Computed values

With r2SCAN+rVV10, we obtain for the (100) facet of Si$_2$TeS$_3$ (#5) (remark: may be polar) a specific surface energy of 0.71 J/m2.
Calculations on ThK$_2$Cl$_6$ (#189) with r2SCAN+rVV10 yield a maximum phonon frequency ω$_{max}$ at the Gamma point (no NAC) of 266 cm-1, a differential Raman cross-section per unit volume of the most intense peak above 50 cm⁻¹ of 74.2 10⁻⁹ per cm and steradian, an area of the dominant Raman line normalised to that of the whole spectrum of 37 % and a total Raman scattering efficiency above 50 cm⁻¹ (excluding LO modes) of 201.1 10⁻⁹ per cm and steradian.
With r2SCAN, we obtain for the (0001) facet of Ir$_7$SnCuBi$_4$Te$_3$Se$_8$ (#146) (remark: may be polar) a specific surface energy of 1.03 J/m2.
With r2SCAN, we obtain for Zn3Ga9O16 (P-4m2) a formation energy of -1.97 eV atom⁻¹.
Calculations on Ga$_2$Zn$_2$BaP$_4$ (#83) (temperature: 300) with Boltzmann equation in PET-MAD, on a structure that the potential relaxed and DFT didn't yield a direction-averaged lattice thermal conductivity at 300 K from the phonon BTE with a machine-learning interatomic potential of 0.98 W/mK, a κ$_L$ along the highest-κ$_L$ direction (BTE, MLIP, 300 K) of 1.77 W/mK, a lattice thermal conductivity along the least conductive direction at 300 K (BTE, machine-learned potential) of 0.58 W/mK, a max/min LTC anisotropy at 300 K (MLIP-BTE) of 3.04, a mean phonon thermal conductivity κ$_{ph}$ at 300 K for isotopically pure material (Boltzmann transport, machine-learned force field) of 0.98 W/mK and a mean frequency-normalised phonon linewidth at 300 K from MLIP-based Boltzmann transport of 5.56 %.
With r2SCAN, we obtain for Ca$_3$As$_2$O$_6$ (#148) a volume of 14.0 Å³ per atom.
With r2SCAN, we obtain for Cs3LiSi4As4Te4 (R3m) a volume of 49.2 Å³ per atom.
With r2SCAN, we obtain for BeLiP (#160) an elastic shear modulus of 65 GPa and an elastic modulus (E) of 153 GPa.
Calculations on MnCaB$_4$ (#65) with r2SCAN yield a ρ of 3.96 g/cm^3, a ΔE vs. competing phases of 12 meV per atom, a cohesive energy (E$_{coh}$) of 5.45 eV atom⁻¹ and a N(E$_F$) of 0.12 per eV per atom.
With phonons at Γ and the response to a field (r2SCAN), we obtain for HgAg$_2$SiTe$_4$ (#82) (temperature: 300, bands: hse06, carriers: electrons, doping: 19) a static relative permittivity supplied to AMSET of 15.5 and an effective phonon energy for polar optical scattering of 10 meV.
With r2SCAN, we obtain for HfTe$_2$O$_6$ (#14) an ion-clamped dielectric constant (r²SCAN) of 3.55.
Calculations on the (112) surface of Pd2CuSn (P4/mmm) with r2SCAN yield an E$_{vac}$ − E$_F$ of 4.51 eV.
With DD-RSH-CAM with spin-orbit coupling, we obtain for Cs$_4$Te$_2$Se$_3$S (#6) a calculated smallest vertical gap relative to the band gap E$_g$, both from DD-RSH-CAM of 0.00 eV.
With r2SCAN+U+rVV10, we obtain for Co$_2$TeO$_3$Cl$_2$ (#11) a four-phonon contribution to the total scattering rate of heat-carrying phonons at 300 K (BTE, r2SCAN+U) of 11.0 % and a mean free path at which the normalized cumulative κ$_{ph}$ reaches 0.5 at 300 K in r²SCAN+U BTE calculations of 24.7 nm.
With r2SCAN, we obtain for Al$_2$Cu$_8$Si (#12) a formation energy of -0.14 eV atom⁻¹.
With r2SCAN, we obtain for the (112) facet of Ni$_4$Co$_3$LiSi$_{14}$ (#12) (spin-unpolarized) an E$_{vac}$ − E$_F$ of 4.53 eV.
With r2SCAN, we obtain for V6CoGa (P4/mmm) an elastic shear modulus of 69 GPa and an elastic modulus (E) of 173 GPa.
With r2SCAN, we obtain for ZnTa$_5$Ge$_2$ (#140) a r.m.s. velocity on the Fermi surface of 3.92 10⁵ m/s, a Drude plasma frequency for E ∥ a of 3.30 eV, a b-axis plasma frequency of 3.30 eV and a ħω_p,c of 2.84 eV.
With r2SCAN, we obtain for YSi$_3$O (#164) (temperature: 300) a r2SCAN-BTE orientationally averaged lattice thermal conductivity at 300 K in the isotopically pure limit of 18.54 W/mK, a τ$_{4ph}$⁻¹/τ$_{tot}$⁻¹ for heat-carrying modes (r2SCAN-BTE, T = 300 K) of 3.9 % and a mean free path above which phonons carry half of the heat at 300 K (Boltzmann transport, r²SCAN) of 40.9 nm.
Calculations on Be$_2$GeS$_4$ (#82) with HSE06 yield a calculated E$_g$ of 2.93 eV.
Calculations on RbGaSi7P2 (No. 11) (temperature: 300) with HSE06 yield a lattice thermal conductivity along the c axis at 300 K (BTE, HSE06) of 2.23 W/mK.
With r2SCAN, we obtain for CuCaO$_3$ (#62) a volume of 10.5 Å³ per atom.
Calculations on MgSb$_2$Te$_4$ (#166) (temperature: 300, bands: hse06, carriers: electrons, doping: 19) with r2SCAN's bands fitted to HSE06's (with spin-orbit coupling) yield a band gap used in the calculation (HSE06 with spin-orbit coupling) of 0.49 eV.
With r2SCAN, we obtain for the (110) facet of OsGeSi (#64) an E$_{vac}$ − E$_F$ of 4.88 eV.
With r2SCAN, we obtain for Mo$_3$Mg$_2$SrO$_{12}$ (#167) an elastic shear modulus of 29 GPa and an elastic modulus (E) of 76 GPa.
Calculations on Al$_2$AuPd (#225) with r2SCAN yield a volume of 15.0 Å³ per atom.
With r2SCAN, we obtain for NbTa$_4$Ti$_3$Gd$_4$Ca$_3$NaO$_{28}$ (#1) a ρ of 6.58 g/cm^3, a ΔE vs. competing phases of 17 meV per atom and a cohesive energy (E$_{coh}$) of 6.92 eV atom⁻¹.
With r2SCAN, we obtain for NaY2InS4 (R-3m) an elastic shear modulus of 29 GPa and an elastic modulus (E) of 73 GPa.
With r2SCAN, we obtain for ZnTiGe (#63) a volume of 15.7 Å³ per atom.
Calculations on ScY$_3$O$_6$ (#206) (temperature: 300) with HSE06 yield a lattice thermal conductivity along the c axis at 300 K (BTE, HSE06) of 8.26 W/mK.
Calculations on Ba2SrAl6Si2O16 (C2) with HSE06 yield a calculated minimum direct energy gap of 6.04 eV and a calculated E$_g$^SOC of 5.92 eV.
With r2SCAN+rVV10, we obtain for NiTcSc$_2$ (#225) a formation energy of -0.30 eV atom⁻¹.